DFT results

Formula & System & Theory & Remark & Harmonic frequency [cm-1] \\
\hline
(2×1) Si(001) with H termination everywhere else & band of the antisymmetric B-Cl stretch of Cl bonded to B (one mode per cell) at the reacting site after the step BCl3(g) → BCl2* + Cl* (at the two atoms of one dimer (bare Si and bare Si)), A$_{cell}$ = 2.4 nm² & rev-vdW-DF2 & the product may have lower forms & 868 \\
(101)-oriented alpha-cristobalite SiO$_2$ with 4.9 Q3 Si-OH surface sites per nm² & band of the bend of OH bonded to Si (the highest in wavenumber of 3 such; one mode per cell) at the reacting site after the step O-H* + SiMe2(NMe2)2 → O-SiMe(NMe2)2* + CH4, A$_{cell}$ = 1.6 nm² & DFT-PBEsol & such values missed their lab check in r2SCAN+rVV10; the product may have lower forms & 1280 \\